Computed values

Task: estimate the HSE06-D3(BJ)//r²SCAN+rVV10 result for a neutral S atom on C's site in SiC (4H polytype, (11-20) face, H-covered) (in-plane supercell area of 1.07 nm²) (remark: r2SCAN+rVV10 missed its lab check).
Answer: segregation energy from the fifth atomic layer to the second atomic layer (negative if favourable) -0.74 eV and fifth-to-third-layer segregation energy, negative if favourable -0.02 eV